DFT results

Within HSE06 ΔSCF on r²SCAN geometries, the Y–Mg complex (YZr–MgZr) in monoclinic ZrO2 (space group P2_1/c) (charge -1, atom: Mg with 7 O at 2.04 to 2.30 Å, part of the defect) (remark: such values missed their lab check, which had only other elements; the frozen core may make Mg's shifts 10 to 20% too large) is found to have a Mg 2p binding energy minus that of magnesium substituting for zirconium in charge state -2 of 0.40 eV.